We ran DFT-r2SCAN on Sc2RuIn3 (No. 194) and found that its unscreened plasma energy of free electrons is 2.12 eV, its lowest plasmon is 13.57 eV, its sunlight absorbed by an opaque piece is 45 %, its daylight through a 10 nm film is 23 %, its width of hyperbolic range is 0.00 eV and its mean interband ε2 from 800 to 2500 nm is 34.
We ran DFT-r2SCAN on Rh5PtGa4 (No. 123) and found that its plasma frequency is 4.00 eV, its rms Fermi velocity is 3.78 ×10⁵ m/s, its resistivity times mean free path is 13.8 ×10⁻¹⁶ Ω m², its lowest plasma frequency is 2.49 eV, its highest plasma frequency is 4.57 eV and its resistivity times mean free path along best axis is 10.5 ×10⁻¹⁶ Ω m².